DFT results

- HfTaSeTe3 in Pm, +1% biaxial strain in the (001) plane: DFT-HSE06 DOS within ~0.2 eV of E_F 0.365 states/eV per atom